formula	symmetry	theory	result
Sb₂O₃F₄	C2/c	HSE06	computed min. direct gap 3.80 eV
LaScHfO₅	Cc	r²SCAN	total magnetic moment per atom 0.00 μB per atom